## surface obtained by adding 1.2 H atoms per nm² to bare Mo(110), recoil ejection of Mo from the surface, out-of-plane outward kick to Mo, recoil energy 7.981 eV, surface bonds 10 Mo-Mo and 1 Mo-H, 1.11 Å below the highest atom, 0.84 nm² cell, T 0 K, one MD run
r²SCAN molecular dynamics results
atomic-sphere magnetic moment of the Mo at t = 13.99 fs: 0.00 Bohr magnetons
atomic-sphere magnetic moment of the Mo at t = 27.19 fs: 2.23 Bohr magnetons
atomic-sphere magnetic moment of the Mo at t = 42.59 fs: 3.17 Bohr magnetons
atomic-sphere magnetic moment of the Mo at t = 60.19 fs: 3.79 Bohr magnetons
atomic-sphere magnetic moment of the Mo at t = 79.99 fs: 4.13 Bohr magnetons
atomic-sphere magnetic moment of the Mo at t = 106.39 fs: 4.33 Bohr magnetons